DFT results

According to transition-state theory on ωB97M-V//r2SCAN+rVV10, the reaction N-H* + MoO2Cl2 → N-MoO2Cl* + HCl at a full inhibitor layer of aniline (bound by aniline + NH2* → C6H6N* + NH3; 3.8 per nm²), less one molecule per cell, on aminated m-HfO₂(001) slab carrying bridge-bonded NH₂ (3.8 nm⁻²) and bridge-bonded OH (3.8 nm⁻²) (at a gas pressure of 10 Pa, in a 1.06 nm² simulation cell) (remark: not checked against measurements; the slab has a lower form; with estimated vibrations) has an Arrhenius activation energy for desorption of the gaseous product at 400 °C of 0.56 eV and a log10 k_des (k_des in s⁻¹) for the gaseous product at 400 °C of 11.3.
At the transition-state theory on r2SCAN+rVV10 level, the reaction Co(C5H5)* + H2 → CoH* + CpH on a-SiO₂/O-Co(C₅H₅)* with 4.1 OH nm⁻², formed via O-H* + CoCp2 → O-Co(C₅H₅)* + CpH (at a gas pressure of 10 Pa, in a 1.45 nm² simulation cell) (remark: not checked against measurements; one patch of a glass that a learned potential made; the precursor's own reaction is doubtful; the slab has a lower form) shows an Arrhenius activation energy for desorption of the gaseous product at 250 °C of 1.86 eV, a log10(A_des / s⁻¹) for the gaseous product at 250 °C of 18.6 and a log10 k_des (k_des in s⁻¹) for the gaseous product at 250 °C of 0.6.
According to transition-state theory on optB88-vdW//r2SCAN+rVV10, the reaction N-H* + Cu(dmap)2 → N-Cu(dmap)* + Hdmap (Cu(dmap)2 = bis(1-dimethylamino-2-propoxo)copper) on amorphous Si3N4 with 4.3 NH2 and 4.3 NH per nm² (2.33 nm² cell, gas at 10 Pa) (remark: not checked against measurements; its edge-sharing tetrahedra may be unusually reactive; one patch of a glass that a learned potential made; the slab has a lower form) has an Arrhenius activation energy for desorption of the gaseous product at 250 °C of 1.07 eV and a log10 k_des (k_des in s⁻¹) for the gaseous product at 250 °C of 9.5.
At the transition-state theory on r2SCAN+rVV10 level, the reaction Ru(tmm)(CO)3 → Ru(tmm)(CO)2* + CO (Ru(tmm)(CO)3 = tricarbonyl(trimethylenemethane)ruthenium) on Si(100)-(2×1), with one Cl on each dimer atom (1.18 nm² cell, gas at 10 Pa) (remark: not checked against measurements) shows an Arrhenius activation energy for desorption of the gaseous product at 250 °C of 0.05 eV, a log10(A_des / s⁻¹) for the gaseous product at 250 °C of 13.3 and a log10 k_des (k_des in s⁻¹) for the gaseous product at 250 °C of 12.8.
According to transition-state theory on rev-vdW-DF2//r2SCAN+rVV10, the reaction C4H10O3P* + H2 → BuPO3H2 + H* at a full inhibitor layer of butylphosphonic acid (bound by BuPO3H2 → PC4H10O3* + ½ H2; 5.6 per nm²) on clean TiN(100) surface (at a gas pressure of 10 Pa, in a 1.78 nm² simulation cell) (remark: r2SCAN+rVV10 missed its lab check on layers' densities and losses) has an Arrhenius activation energy for desorption of the gaseous product at 250 °C of 1.32 eV and a log10 k_des (k_des in s⁻¹) for the gaseous product at 250 °C of 9.9.
According to transition-state theory on rev-vdW-DF2//r2SCAN+rVV10, the reaction [C4H9O3P]H* + Ru(EtCp)2 → [C4H9O3P]Ru(EtCp)* + EtCpH (Ru(EtCp)2 = bis(ethylcyclopentadienyl)ruthenium) at a full inhibitor layer of butylphosphonic acid (bound by BuPO3H2 → PC4H10O3* + H*; 2.8 per nm²) on Co native oxide surface model: wurtzite CoO(0001), 5.7 OH/nm², all bridging (at a gas pressure of 10 Pa, in a 1.40 nm² simulation cell) (remark: not checked against measurements; the separated products may be too high; this method nearly closes the oxide's gap; with estimated vibrations) has an Arrhenius activation energy for desorption of the gaseous product at 250 °C of 1.43 eV and a log10 k_des (k_des in s⁻¹) for the gaseous product at 250 °C of 5.2.